Computed values

SevenNet-l3i5 (machine-learned potential) predicts that RhPt2Al4 (R-3m, no. 166) has a shear modulus (Hill average) of 38.89 GPa, a Young's modulus (Hill average) of 108.1 GPa, an elastic constant C11 of 229.9 GPa, an elastic constant C12 of 143.7 GPa, an elastic constant C13 of 121.4 GPa and an elastic constant C33 of 234.1 GPa.
CAM-B3LYP gives Cd2AsI (I-42d, no. 122) a calculated band gap of 3.78 eV.